Simulation summary

transition-state theory on optB88-vdW//r²SCAN+rVV10 predicts that Hf(NO3)4 adsorbed on a full inhibitor layer of acetic acid (bound by AcOH → C2H3O2* + ½ H2; 7.6 per nm²), less one molecule per cell, on clean Ru(0001) surface (surface cell area 1.57 nm²) (remark: not checked against measurements; the adsorbed precursor has a lower state, perhaps behind a barrier; the adsorbed precursor is ionized, so this holds only at about one per cell; with estimated vibrations) has a k_B T² d ln k_des/dT for molecular desorption at 250 °C of 0.90 eV, a common logarithm of k_des in s⁻¹ for the molecularly adsorbed species leaving intact at 150 °C of 6.9, a common logarithm of k_des in s⁻¹ for the molecularly adsorbed species leaving intact at 250 °C of 9.0 and a common logarithm of k_des in s⁻¹ for the molecularly adsorbed species leaving intact at 350 °C of 10.3.

transition-state theory on HSE06-D3(BJ)//r²SCAN+rVV10 predicts that HfCl4 adsorbed on a full inhibitor layer of butyltrihydroxysilane (bound by Si(nBu)(OH)3 + H* → SiC4H11O2* + H2O; 2.8 per nm²) on amorphous SiO2 surface with an OH density of 4.1 nm⁻² (surface cell area 1.45 nm²) (remark: not checked against measurements; one patch of a glass that a learned potential made; the slab has a lower form; with estimated vibrations) has a k_B T² d ln k_des/dT for molecular desorption at 250 °C of 1.61 eV, a common logarithm of k_des in s⁻¹ for the molecularly adsorbed species leaving intact at 150 °C of -1.8, a common logarithm of k_des in s⁻¹ for the molecularly adsorbed species leaving intact at 250 °C of 1.9 and a common logarithm of k_des in s⁻¹ for the molecularly adsorbed species leaving intact at 350 °C of 4.4.

transition-state theory on rev-vdW-DF2//r²SCAN+rVV10 gives tetrakis(dimethylamido)hafnium adsorbed on a full inhibitor layer of 2,2,6,6-tetramethyl-3,5-heptanedione (enol) (bound by Hthd → C11H19O2* + ½ H2; 1.3 per nm²), less one molecule per cell, on clean W(110) surface (surface cell area 1.48 nm²) (remark: not checked against measurements; with estimated vibrations) a k_B T² d ln k_des/dT for molecular desorption at 250 °C of 2.80 eV, a common logarithm of k_des in s⁻¹ for the molecularly adsorbed species leaving intact at 150 °C of -9.7, a common logarithm of k_des in s⁻¹ for the molecularly adsorbed species leaving intact at 250 °C of -3.3 and a common logarithm of k_des in s⁻¹ for the molecularly adsorbed species leaving intact at 350 °C of 1.0.

transition-state theory on optB88-vdW//r²SCAN+rVV10 gives HfCl4 adsorbed on a full inhibitor layer of dichlorodimethylsilane (bound by SiMe2Cl2 + H* → SiC2H6Cl* + HCl; 2.6 per nm²), less one molecule per cell, on a-Si3N4 slab terminated by NH2 (4.3 nm⁻²) and NH (4.3 nm⁻²) (surface cell area 1.16 nm²) (remark: not checked against measurements; one patch of a glass that a learned potential made; the slab has a lower form; with estimated vibrations) a k_B T² d ln k_des/dT for molecular desorption at 250 °C of 1.63 eV, a common logarithm of k_des in s⁻¹ for the molecularly adsorbed species leaving intact at 150 °C of -0.6, a common logarithm of k_des in s⁻¹ for the molecularly adsorbed species leaving intact at 250 °C of 3.1 and a common logarithm of k_des in s⁻¹ for the molecularly adsorbed species leaving intact at 350 °C of 5.6.

transition-state theory on HSE06-D3(BJ)//r²SCAN+rVV10 predicts that WCl5 adsorbed on a full inhibitor layer of bis(dimethylamino)dimethylsilane (bound by SiMe2(NMe2)2 + H* → SiC4H12N* + C2H7N; 1.8 per nm²) on amorphous Al2O3 surface with an OH density of 7.2 nm⁻² (surface cell area 1.11 nm²) (remark: not checked against measurements; it binds more strongly between the inhibitors; one patch of a glass that a learned potential made; rates may be too high at low temperature; the slab has a lower form; with estimated vibrations) has a k_B T² d ln k_des/dT for molecular desorption at 400 °C of 0.91 eV, a common logarithm of k_des in s⁻¹ for the molecularly adsorbed species leaving intact at 250 °C of 9.3, a common logarithm of k_des in s⁻¹ for the molecularly adsorbed species leaving intact at 400 °C of 11.3 and a common logarithm of k_des in s⁻¹ for the molecularly adsorbed species leaving intact at 550 °C of 12.5.